Simulation summary

Cu2InGaTe4 in I-4, #82 / perturbation theory (r²SCAN) / electronic relative permittivity ε_el provided to AMSET 11.6
YCu2ScTe4 in P3m1, #156, temperature: 300, bands: hse06, carriers: holes, doping: 19 / perturbation theory (r²SCAN) / electronic relative permittivity ε_el provided to AMSET 12.2